DFT-PBEsol run on SnIn4Te5 (001) surface (I4/mmm, No. 139), 15.5 Å film finished: specific surface energy = 0.25 J m⁻²
DFT-r2SCAN run on Ir2NbTiY (100) surface (I-4m2, No. 119), 4.3 Å film finished: specific surface energy = 1.92 J m⁻²
DFT-PBEsol run on TaTe2Br2 (C2/m), (110) surface, 11.1 Å film finished: specific surface energy = 0.06 J m⁻²
DFT-PBEsol run on Cu2DySi2 (100) surface (I4/mmm, No. 139), 3.9 Å film finished: specific surface energy = 1.71 J m⁻²
r2SCAN-L run on MnAl5 (P-62m), (10-10) surface, 16.2 Å film (remark: doubtful: it includes the strain energy of another functional's geometry) finished: specific surface energy = 1.28 J m⁻²
optB88-vdW run on Mo2WTa2 (010) surface (Fmm2, No. 42), 9.1 Å film (remark: doubtful: it includes the strain energy of another functional's geometry) finished: specific surface energy = 2.84 J m⁻²
r2SCAN+D3(BJ) run on Al2InPd8 (100) surface (C2/m, No. 12), 19.3 Å film (remark: doubtful: it includes the strain energy of another functional's geometry) finished: specific surface energy = 2.15 J m⁻²
DFT-HSE06 run on Al4GaPt (110) surface (I4_1/amd, No. 141), 10.5 Å film (remark: doubtful: it includes the strain energy of another functional's geometry) finished: specific surface energy = 1.34 J m⁻²
MS0 run on Ir4LaB4 (001) surface (P4_2/n, No. 86), 5.9 Å film (remark: doubtful: it includes the strain energy of another functional's geometry) finished: specific surface energy = 2.25 J m⁻²
DFT (LDA) run on Al2Pt3Sc (10-10) surface (P6_3/mmc, No. 194), 7.4 Å film (remark: doubtful: it includes the strain energy of another functional's geometry) finished: specific surface energy = 2.33 J m⁻²
DFT (LDA) run on MgS (100) surface (P4_2/mnm, No. 136), 10.2 Å film finished: specific surface energy = 0.54 J m⁻²
SevenNet-l3i5 (machine-learned potential) run on Bi2ZnSc6 (10-10) surface (P-62m, No. 189), 20.2 Å film finished: specific surface energy = 0.65 J m⁻²
r2SCAN+D3(BJ)-ATM+SOC run on Y2IrSi (Amm2), (010) surface, 10.3 Å film (remark: doubtful: it includes the strain energy of another functional's geometry) finished: specific surface energy = 1.62 J m⁻²
DFT-PBEsol run on SrTeF6 (C2/m), (100) surface, 8.9 Å film finished: specific surface energy = 0.16 J m⁻²
DFT-r2SCAN run on BiIrSe (001) surface (P2_13, No. 198), 12.6 Å film finished: specific surface energy = 0.98 J m⁻²
DFT-r2SCAN run on NiZr4P (101) surface (P4/mcc, No. 124), 4.1 Å film finished: specific surface energy = 1.74 J m⁻²